First-principles data

Calculations on cubic TiWRuNi in F4̄3m, No. 216 with DFT-PBEsol yield a density of 11.75 g/cm³, a mean distance to the nearest neighbour of 2.619 Å, a lattice constant a of 6.049 Å and a mean distance from the Ru site to its 8 nearest neighbours of 2.619 Å. Calculations on tetragonal Ge₃C in P4̄m2, No. 115 with AM05 yield a density of states within about 0.2 eV of the Fermi level of 0.110 states/eV per atom. With HSE06@PBE, we obtain for PbZnS2 in P63mc a computed band gap of 1.3 eV. With DFT-PBEsol, we obtain for monoclinic Y₂InCu₃O₆ in C2/m, No. 12 a bulk modulus of 128 GPa.